Calculated properties

OH-terminated amorphous HfO2 (6.7 OH nm⁻²), reaction O-H* + HfI4 → O-HfI3* + HI at a full inhibitor layer of butanethiol (bound by BuSH + OH* → C4H9S* + H2O; 3.3 per nm²), 1.19 nm² surface unit cell by r2SCAN+rVV10 (remark: one patch of a glass that a learned potential made) => Bader charge of the reacting O atom at the transition state -1.25 e, Bader charge of the reacting H atom at the transition state 0.05 e, Bader charge of the reacting Hf atom at the transition state 2.24 e, Bader charge of the reacting I atom at the transition state -0.01 e